We ran PBEsol ΔSCF on r2SCAN+rVV10 geometries on a C atom (in a molecule with no bond to the surface; bonded to 3 H and C) of intact adsorbed EtCOOH on hydroxylated α-Al2O3 (0001) facet with bridge-bonded OH at a surface concentration of 15.3/nm² (adsorbate coverage of 0.73 per nm²) (remark: not checked against measurements) and found that its ΔEB(C 1s) vs. CH3CH2COOH(g) (C atom bonded to 3 H atoms and to C) is -0.89 eV.
When a C atom (in C12H33HfN4; bonded to 3 H and C; C-C 1.53 Å; one of 3 alike) of reacted Hf(NEtMe)4 (turned into C12H33HfN4 (with H from the slab, on O)) on α-quartz SiO2(0001) with a geminal silanol density of 9.7 nm⁻² (adsorbate coverage of 0.70 per nm²) is calculated with HSE06 ΔSCF on r2SCAN+rVV10 geometries (remark: not checked against measurements; other products may be lower), the C 1s CLS (ref.: C bonded to 3 H and 1 C in gaseous Hf(NMeEt)4) is -0.09 eV.
We ran r2SCAN ΔSCF on r2SCAN+rVV10 geometries on a C atom (bonded to 3 H and Si; one of 3 alike) of intact adsorbed SiMe3F on amorphous HfO2 bearing 6.7 OH groups per square nanometer (adsorbate coverage of 0.84 per nm²) (remark: not checked against measurements; one small patch, and a learned potential made the glass) and found that its core-level C 1s binding-energy shift (relative to C bonded to 3 H and Si in gaseous SiMe3F) is -0.83 eV, its initial-state part of the C 1s shift (relative to C bonded to 3 H and Si in gaseous SiMe3F) is 0.29 eV and its final-state (screening) part of the C 1s shift (relative to C bonded to 3 H and Si in gaseous SiMe3F) is -1.12 eV.